DFT results

Formula; Space group; Theory; Net moment [μB/atom]
hexagonal Ni7 Si1; P-6m2, hexagonal; DFT-PBEsol; 0.27
monoclinic Ca1 I4 V1; P2/m, monoclinic; r²SCAN+rVV10; 0.50